HSE gives a neutral Si vacancy (site 5 of 5) in Si4C (space group Imm2) (30-atom cell, C-rich) (remark: doubtful: it includes the strain energy of another functional's geometry) an E_f of 3.0 eV.
BEEF-vdW gives a neutral tellurium vacancy defect (v_{Te}) (site 3 of 4) in ordered ZrTa₀.₅Nb₀.₅Te₄ (space group P3̄m1) (36-atom cell, chemical potentials of the pure elements) (remark: doubtful: it includes the strain energy of another functional's geometry) an E_f of 2.2 eV.
DFT-LDA predicts that a neutral Al vacancy (site 4 of 5) in GaAl5P2As4 (space group P3m1) (48-atom cell, from the pure elements) (remark: doubtful: it includes the strain energy of another functional's geometry) has an E_f of 4.7 eV.
SCAN+rVV10 gives neutral boron in an interstitial position (Bᵢ) in Ta₄Nb₂C₃ (space group P3m1) (36-atom cell, chemical potentials of the pure elements) (remark: doubtful: it includes the strain energy of another functional's geometry) an E_f of -0.4 eV.
PET-OMat-S (machine-learned potential) predicts that a neutral Al vacancy in Ni3Cu2Al (space group P-3) (36-atom cell, from the pure elements) has an E_f of 3.4 eV.
HSE predicts that a neutral gallium vacancy defect (v_{Ga}) in defect stannite ZnGa₂Se₄ (35-atom cell, chemical potentials of the pure elements) (remark: doubtful: it includes the strain energy of another functional's geometry) has an E_f of 4.9 eV.
r2SCAN+SOC gives a neutral phosphorus vacancy defect (v_{P}) (site 1 of 3) in Ga₆P₅Sb (space group Cm) (36-atom cell, chemical potentials of the pure elements) (remark: doubtful: it includes the strain energy of another functional's geometry) an E_f of 3.0 eV.
WC gives a neutral Sn vacancy in SrSnS2 (space group Pmn21) (32-atom cell, from the pure elements) (remark: doubtful: it includes the strain energy of another functional's geometry) an E_f of 1.1 eV.